Computed values

rhombohedral LuNi4Ga2Al [#166], (10-10) in-plane biaxial strain of +1% by r²SCAN → electronic density of states near the Fermi level (within about 0.2 eV) 0.443 states/eV per atom, energy difference ΔE with respect to the unstrained lattice 1.572 meV atom⁻¹, average in-plane stress (tensile positive) 1.874 GPa
tetragonal SrTaO3 [#140], uniaxial strain ε = +1.5% along [110] by r²SCAN → electronic density of states near the Fermi level (within about 0.2 eV) 0.241 states/eV per atom, energy difference ΔE with respect to the unstrained lattice 2.656 meV atom⁻¹, longitudinal stress in uniaxial tension (+) or compression (−) 4.499 GPa